DFT results

* NbSn2 [I4/mmm], (001) surface, 13.9 Å film: r²SCAN WF 4.01 eV
* TiNb2Ru3 [P-3m1], (10-10) surface, 15.2 Å film: HISS (remark: doubtful: the cells may differ in a second way, such as a distortion that only some of them made, so their differences needn't come from the stated change) WF 3.53 eV
* TeSeF [P-1], two-dimensional structure, 3 layers: HSE06+D3(BJ) WF 5.84 eV
* intermetallic La2Rh2In (100) [P4/mbm], 11.4 Å film: r2SCAN+SOC WF 2.46 eV
* zirconium manganese boride (ZrMn2B2) [I4/mmm], (100)-oriented surface, 6.7 Å film: HISS (remark: doubtful) WF 4.10 eV
* Rh4CoAl5 [P4/mmm], (110) surface, 8.3 Å film: r²SCAN WF 4.85 eV
* nickel antimony sulfide (NiSbS) [P2_13], (001)-oriented surface, 5.9 Å film: LDA WF 4.74 eV
* SrNiCu2 [R-3m], (10-10) surface, 4.7 Å film: PBEsol WF 3.27 eV